{"compound": "WTiC₂", "system": "(11-20) surface slab, approx. thickness: 8 Å, orientation: {110} (parent cubic basis), substitution: Zr for outermost Ti", "method": "DFT (PBEsol)", "electron work function [eV]": 3.96}